First-principles data

According to r2SCAN+rVV10, polar orthorhombic (Pca21) ZrO2 with La on 6.25% of the cation sites and F on 3.12% of the anion sites (stress-free, one quasi-random Zr30La2O62F2 cell, single domain, axis 1 the long one and 3 along the polarization as counted from fluorite) (remark: not checked against measurements) has a d33 of -3.0 pm/V, a d31 of -3.3 pm/V, a d32 of -2.2 pm/V, a d15 of -3.3 pm/V, a d24 of 9.8 pm/V and a d33,f piezo coefficient of a clamped thin film (c-axis direction) of -4.80 pm/V.
At the HSE06 level, HfO₂ (Pca2₁) doped with Zr at 25% of the cation sublattice (stress-free, one Hf₂₄Zr₈O₆₄ SQS, monodomain, 1 = long axis, 3 = polarization direction with fluorite as the nonpolar reference) (remark: not checked against measurements) shows a d33 of -1.7 pm/V, a d31 of -3.8 pm/V, a d32 of -1.7 pm/V, a d15 of -3.4 pm/V, a d24 of 5.8 pm/V and a d33,f piezo coefficient of a clamped thin film (c-axis direction) of -3.21 pm/V.
At the r2SCAN+rVV10 level, HfO₂ (polar orthorhombic, Pca2_1) with Ce on 12.5% of cation sites, dopants filling adjacent cation planes in turn, the planes perpendicular to the orthorhombic c axis of the polar phase (mechanically free, Hf₂₈Ce₄O₆₄ cell, monodomain, long axis as 1, polarization as 3, sign of P taken from the fluorite reference) (remark: not checked against measurements) shows a d33 of -2.5 pm/V, a d31 of -2.2 pm/V, a d32 of -2.2 pm/V, a d15 of -1.7 pm/V, a d24 of 6.5 pm/V and a d33,f piezo coefficient of a clamped thin film (c-axis direction) of -3.97 pm/V.
According to r²SCAN, In-substituted wurtzite GaN (8.33% cation-site substitution) (zero pressure, one Ga₄₄In₄N₄₈ SQS, single-domain state) (remark: the same calculation in r2SCAN+rVV10 missed its lab check) has a d33 of 2.8 pm/V, a d31 of -1.5 pm/V, a d15 of -3.2 pm/V and a d33,f piezo coefficient of a clamped thin film (c-axis direction) of 2.06 pm/V.
According to LDA, wurtzite GaN with Mg on 4.17% of the cation sites and Ge on 4.17% of the cation sites (stress-free, one quasi-random Ga44Mg2Ge2N48 cell, single domain) (remark: the same calculation in r2SCAN+rVV10 missed its lab check) has a d33 of 2.9 pm/V, a d31 of -1.5 pm/V, a d15 of -3.5 pm/V and a d33,f piezo coefficient of a clamped thin film (c-axis direction) of 2.12 pm/V.
According to HSE06, polar orthorhombic (Pca21) HfO₂ with Lu on 12.5% of the cation sites and Nb on 12.5% of the cation sites (stress-free, one Hf₂₄Lu₄Nb₄O₆₄ SQS, monodomain, 1 = long axis, 3 = polarization direction with fluorite as the nonpolar reference) (remark: not checked against measurements) has a d33 of -1.8 pm/V, a d31 of -7.3 pm/V, a d32 of -1.8 pm/V, a d15 of -5.3 pm/V, a d24 of 7.0 pm/V and a d33,f piezo coefficient of a clamped thin film (c-axis direction) of -3.87 pm/V.
According to r²SCAN, Mg-substituted wurtzite BeO (8.33% cation-site substitution) (zero pressure, one Be₄₄Mg₄O₄₈ SQS, single-domain state) (remark: not checked against measurements) has a d33 of 2.1 pm/V, a d31 of -0.9 pm/V, a d15 of -0.6 pm/V and a d33,f piezo coefficient of a clamped thin film (c-axis direction) of 1.61 pm/V.
According to LDA, wurtzite-phase Al₀.₆₇Sc₀.₃₃N in which 2.08% vacancies on the cation sublattice are compensated by 2.08% vacancies on the nitrogen sublattice (zero pressure, one Al₃₁Sc₁₆N₄₇ SQS, single-domain state) has a d33 of 45.0 pm/V, a d31 of -15.1 pm/V, a d15 of -2.3 pm/V and a d33,f piezo coefficient of a clamped thin film (c-axis direction) of 19.69 pm/V.
According to HSE06, orthorhombic Pca2_1 ZrO₂ with Ga and Sc on 6.25% and 6.25% of the cation sites and compensating V_O on 3.12% of the O sites (stress-free, one Zr₂₈Ga₂Sc₂O₆₂ SQS, monodomain, 1 = long axis, 3 = polarization direction with fluorite as the nonpolar reference) (remark: not checked against measurements; the polar phase is strongly distorted; uncertain, as one strain is very soft; functionals disagree widely) has a d33 of -1.2 pm/V.
At the HSE06 level, wurtzite AlN with La on 8.33% of the cation sites, with the dopants filling whole columns along c (stress-free, Al44La4N48 cell, single domain) (remark: the same calculation in r2SCAN+rVV10 missed its lab check) shows a d33 of 3.7 pm/V, a d31 of -1.8 pm/V, a d15 of -4.9 pm/V and a d33,f piezo coefficient of a clamped thin film (c-axis direction) of 2.74 pm/V.
According to PBEsol, wurtzite AlN with 25% Ca and 25% Hf on the cation sublattice (zero pressure, one Al₂₄Ca₁₂Hf₁₂N₄₈ SQS, single-domain state) (remark: the same calculation in r2SCAN+rVV10 missed its lab check) has a d33 of 45.6 pm/V, a d31 of -15.9 pm/V, a d15 of -3.9 pm/V and a d33,f piezo coefficient of a clamped thin film (c-axis direction) of 19.96 pm/V.
At the PBEsol level, La-doped, O-deficient Pca2_1 Hf₀.₅Zr₀.₅O₂ with La on 6.25% of cation sites and O vacancies on 1.56% (charge-compensating) plus 3.12% (uncompensated) of the O sites (stress-free, one Hf₁₅Zr₁₅La₂O₆₁ SQS, monodomain, 1 = long axis, 3 = polarization direction with fluorite as the nonpolar reference) (remark: not checked against measurements; the gap is narrow, which makes responses unsure) shows a d33 of -3.5 pm/V, a d31 of -1.7 pm/V, a d32 of -2.7 pm/V, a d15 of -3.5 pm/V, a d24 of 7.2 pm/V and a d33,f piezo coefficient of a clamped thin film (c-axis direction) of -5.01 pm/V.
At the r²SCAN level, polar orthorhombic (Pca21) ZrO₂ with Y on 6.25% of the cation sites and compensating vacancies on 1.56% of the O sites (stress-free, one Zr₃₀Y₂O₆₃ SQS, monodomain, 1 = long axis, 3 = polarization direction with fluorite as the nonpolar reference) (remark: not checked against measurements) shows a d33 of -1.7 pm/V, a d31 of -2.7 pm/V, a d32 of -3.2 pm/V, a d15 of -3.2 pm/V, a d24 of 8.9 pm/V and a d33,f piezo coefficient of a clamped thin film (c-axis direction) of -3.52 pm/V.
At the r2SCAN+rVV10 level, polar orthorhombic (Pca21) ZrO₂ with Gd on 6.25% of the cation sites and Nb on 6.25% of the cation sites (stress-free, one Zr₂₈Gd₂Nb₂O₆₄ SQS, monodomain, 1 = long axis, 3 = polarization direction with fluorite as the nonpolar reference) (remark: not checked against measurements) shows a d33 of -3.1 pm/V, a d31 of -3.3 pm/V, a d32 of -3.2 pm/V, a d15 of -3.2 pm/V, a d24 of 9.6 pm/V and a d33,f piezo coefficient of a clamped thin film (c-axis direction) of -5.12 pm/V.
According to r²SCAN, polar orthorhombic Hf₀.₅Zr₀.₅O₂ with both Ge substitution (3.12% of cation sites) and uncompensated O-site vacancies (3.12% of O sites) (stress-free, one Zr₁₆Hf₁₅GeO₆₂ SQS, monodomain, 1 = long axis, 3 = polarization direction with fluorite as the nonpolar reference) (remark: not checked against measurements) has a d33 of -1.8 pm/V, a d31 of -3.6 pm/V, a d32 of -2.9 pm/V, a d15 of -3.5 pm/V, a d24 of 7.8 pm/V and a d33,f piezo coefficient of a clamped thin film (c-axis direction) of -3.81 pm/V.
At the PBEsol level, Sc-substituted wurtzite GaN (58.3% cation-site substitution) (zero pressure, one Sc₂₈Ga₂₀N₄₈ SQS, single-domain state) (remark: the same calculation in r2SCAN+rVV10 missed its lab check; uncertain, as one strain is very soft) shows a d33 of 157.4 pm/V, a d31 of -50.1 pm/V and a d15 of -1.1 pm/V.
According to PBEsol, polar orthorhombic (Pca21) HfO₂ with Sm on 12.5% of the cation sites and compensating vacancies on 3.12% of the O sites (stress-free, one Hf₂₈Sm₄O₆₂ SQS, monodomain, 1 = long axis, 3 = polarization direction with fluorite as the nonpolar reference) (remark: not checked against measurements) has a d33 of -1.4 pm/V, a d31 of 2.2 pm/V, a d32 of -3.1 pm/V, a d15 of 4.9 pm/V, a d24 of 9.4 pm/V and a d33,f piezo coefficient of a clamped thin film (c-axis direction) of -1.91 pm/V.
At the r²SCAN level, wurtzite GaN with 16.7% Mg and 16.7% Si on the cation sublattice (zero pressure, one Ga₃₂Mg₈Si₈N₄₈ SQS, single-domain state) (remark: the same calculation in r2SCAN+rVV10 missed its lab check) shows a d33 of 3.2 pm/V, a d31 of -1.6 pm/V, a d15 of -2.9 pm/V and a d33,f piezo coefficient of a clamped thin film (c-axis direction) of 2.38 pm/V.
According to r²SCAN, wurtzite GaN with 4.17% Sr and 4.17% Ti on the cation sublattice (zero pressure, one Ga₄₄Sr₂Ti₂N₄₈ SQS, single-domain state) (remark: the same calculation in r2SCAN+rVV10 missed its lab check) has a d33 of 3.1 pm/V, a d31 of -1.5 pm/V, a d15 of -3.2 pm/V and a d33,f piezo coefficient of a clamped thin film (c-axis direction) of 2.24 pm/V.
According to HSE06, polar orthorhombic (Pca21) HfO₂ with Eu on 12.5% of the cation sites and compensating vacancies on 3.12% of the O sites (stress-free, one Hf₂₈Eu₄O₆₂ SQS, monodomain, 1 = long axis, 3 = polarization direction with fluorite as the nonpolar reference) (remark: not checked against measurements) has a d33 of -1.0 pm/V, a d31 of -0.8 pm/V, a d32 of -2.1 pm/V, a d15 of 0.8 pm/V, a d24 of 7.1 pm/V and a d33,f piezo coefficient of a clamped thin film (c-axis direction) of -1.87 pm/V.
At the r²SCAN level, wurtzite AlN with 16.7% Ca and 8.33% Ta on the cation sublattice (zero pressure, one Al₃₆Ca₈Ta₄N₄₈ SQS, single-domain state) (remark: the same calculation in r2SCAN+rVV10 missed its lab check) shows a d33 of 9.7 pm/V, a d31 of -3.9 pm/V, a d15 of -4.4 pm/V and a d33,f piezo coefficient of a clamped thin film (c-axis direction) of 6.28 pm/V.
According to PBEsol, wurtzite Al0.75Sc0.25N with C on 2.08% of the anion sites and O on 2.08% of the anion sites (stress-free, one quasi-random Al36Sc12CN46O cell, single domain) (remark: the same calculation in r2SCAN+rVV10 missed its lab check) has a d33 of 20.1 pm/V, a d31 of -7.2 pm/V, a d15 of -2.7 pm/V and a d33,f piezo coefficient of a clamped thin film (c-axis direction) of 11.69 pm/V.
At the HSE06 level, polar orthorhombic (Pca21) ZrO₂ with Mn on 3.12% of the cation sites and compensating vacancies on 1.56% of the O sites (stress-free, one Zr₃₁MnO₆₃ SQS, monodomain, 1 = long axis, 3 = polarization direction with fluorite as the nonpolar reference) (remark: not checked against measurements) shows a d33 of -1.2 pm/V, a d31 of -4.0 pm/V, a d32 of -2.8 pm/V, a d15 of -3.9 pm/V, a d24 of 7.4 pm/V and a d33,f piezo coefficient of a clamped thin film (c-axis direction) of -3.12 pm/V.
At the HSE06 level, wurtzite BeO with Mg on 41.7% of the cation sites (stress-free, one quasi-random Be28Mg20O48 cell, single domain) (remark: not checked against measurements; uncertain, as one strain is very soft) shows a d33 of 17.4 pm/V, a d31 of -7.6 pm/V and a d15 of -1.2 pm/V.